DFT results

Compound & Space group & System & Functional & Remark & on-site IFC of Pt (softest axis) [eV/Å²] & Middle eigenvalue of the on-site force-constant matrix of Pt [eV/Å²] & Pt self-force constant along the stiffest principal axis [eV/Å²] \\
\hline
β-Si3N4 & P63/m & interstitial Pt, neutral & HSE06 & - & 4.7 & 6.2 & 6.2 \\
wurtzite GaN & P63mc & Pt on Ga's site, charge -1, 2 unpaired electrons & PBEsol & its small supercell probably lowers the symmetry & 6.8 & 7.0 & 14.5 \\